Simulation summary

| compound | symmetry | case | method | remark | result |
|---|---|---|---|---|---|
| Cu$_{4}$Zn$_{2}$Sn$_{2}$Se$_{7}$S | P1 | under 1.5 GPa | PET-MAD-S 1.6 (machine-learned potential) | without LO-TO splitting | top optical phonon 302 cm⁻¹ |
| Sr$_{2}$SeH$_{2}$ | I4/mmm | - | PBEsol | - | energy of formation -1.15 eV per atom |